Calculated properties

| crystal | symmetry | functional | Poisson's ratio from the Hill-averaged bulk and shear moduli | longitudinal acoustic velocity (polycrystalline average) [km/s] | speed of sound (shear waves, polycrystal) [km/s] | Debye temperature from elastic wave velocities [K] | experiment |
|---|---|---|---|---|---|---|---|
| InGeAlTe3 | P3m1 | DFT (PBEsol) | 0.296 | 3.381 | 1.821 | 202.2 | - |
| Ti4C3N | Pm-3m | DFT (PBEsol) | 0.201 | 10.38 | 6.348 | 977.6 | - |
| PtPd2Cu | Cmmm | DFT (PBEsol) | 0.337 | 4.815 | 2.390 | 331.6 | - |
| TiTaWAl | F-43m | SOGGA | 0.349 | 4.963 | 2.388 | 317.2 | - |
| Sr2AgMg | Amm2 | DFT (PBEsol) | 0.321 | 3.141 | 1.613 | 166.3 | - |
| SrGaSn3 | I4mm | PET-OMAD-S (machine-learned potential) | 0.389 | 3.066 | 1.309 | 145.2 | - |
| Ag3VTe4 | P-43m | vdW-DF | 0.355 | 2.218 | 1.052 | 107.5 | - |
| rock-salt ScN | Fm-3m | DFT (PBEsol) | 0.191 | 9.984 | 6.169 | 905.8 | Debye temperature = 721 K |